DFT results

PBEsol run on hexagonal Cs₅KP₂ [P6̄m2] finished: formation energy = -0.2 eV per atom
HSE06 run on monoclinic Cu₄InAl [C2/m] finished: formation energy = -0.1 eV per atom
r2SCAN run on rhombohedral CuInGe₂O₆ [R3] finished: formation energy = -1.6 eV per atom
HSE06 run on RbLiH2Br2Cl2 [P1] finished: formation energy = -1.2 eV per atom
BEEF-vdW run on tetragonal HfAlN [P4/nmm] finished: formation energy = -0.9 eV per atom
optB86b-vdW run on TiPd [P4/nmm] (remark: doubtful: it includes the strain energy of another functional's geometry) finished: formation energy = -0.5 eV per atom
r²SCAN-L run on KCd2Ge2As3 [R-3m] (remark: doubtful: it includes the strain energy of another functional's geometry) finished: formation energy = 0.0 eV per atom
PBEsol run on MnFe5Ni6 [Cmmm] finished: formation energy = 0.0 eV per atom
r2SCAN run on tetragonal Mn₂Co₃Pt₂Ni [I4̄m2] (remark: doubtful) finished: formation energy = -0.2 eV per atom
rVV10 run on tetragonal ZnCoSe₂ [P4̄m2] (remark: not the ground state) finished: formation energy = -0.2 eV per atom
r2SCAN run on tetragonal Ba₂CdH₆ [I4/mmm] finished: formation energy = -0.4 eV per atom
AM05 run on monoclinic InGaAl₈As₄Bi₆ [Pm] (remark: doubtful: it includes the strain energy of another functional's geometry) finished: formation energy = 0.0 eV per atom
LAK run on trigonal Al₆N₂P₃As [P3m1] (remark: doubtful: it includes the strain energy of another functional's geometry) finished: formation energy = -0.6 eV per atom
MACE-MPA-0 (machine-learned potential) run on Pd6In [R-3] finished: formation energy = -0.2 eV per atom
BEEF-vdW run on triclinic Ta₂Sb₂SO [P1̄] (remark: doubtful: it includes the strain energy of another functional's geometry) finished: formation energy = -0.6 eV per atom
MACE-MPA-0 (machine-learned potential) run on trigonal praseodymium oxytelluride [P3̄m1] finished: formation energy = -2.9 eV per atom
PBEsol run on cubic TlPdF₃ [Pm3̄m] finished: formation energy = -1.4 eV per atom
PET-OMat-S (machine-learned potential) run on Ga2Sb4N3P3 [P3m1] (remark: doubtful: it includes the strain energy of another functional's geometry) finished: formation energy = 0.2 eV per atom
LDA run on Hf7Si [I4/mmm] finished: formation energy = 0.0 eV per atom
r²SCAN+D3(BJ) run on C4H6Cl10Ge4 [P-1] finished: formation energy = -0.7 eV per atom
PET-OMat-S (machine-learned potential) run on NbCu2Al [P63/mmc] finished: formation energy = -0.1 eV per atom
PET-MAD-S 1.6 (machine-learned potential) run on IrPTe [P21/c] finished: formation energy = -0.6 eV per atom
r2SCAN run on rhombohedral LiMgPt₃Si [R3m] finished: formation energy = -0.8 eV per atom
r2SCAN run on Cu2CdO4 [I41/a] finished: formation energy = -0.9 eV per atom